Calculated properties

Task: estimate the r2SCAN result for a neutral boron monovacancy in orthorhombic MgB7 [Imma, No. 74] (Wyckoff site 8h, x = 0, y = 0.08, z = 0.18, boron-rich growth).
Answer: defect formation energy 3.41 eV

Q: What does r2SCAN give for a neutral zirconium monovacancy in kappa-phase Zr9Mo4Fe (Wyckoff position 12k (0.2, 0.4, 0.06), Zr-rich limit) (remark: ends as Fe on Zr's site beside a vacancy of Fe)?
A: The defect formation energy is 1.58 eV.

Task: estimate the r2SCAN+rVV10 result for a neutral sulfur monovacancy in monoclinic CuInTeS [Cc, No. 9] (in the sulfur-rich limit).
Answer: defect formation energy 2.42 eV

Q: What does r2SCAN give for a neutral oxygen monovacancy in 4H-BaRuO3 (Wyckoff site 6h, x = 0.82, y = 0.64, z = 0.25, oxygen-rich growth)?
A: The defect formation energy is 3.29 eV.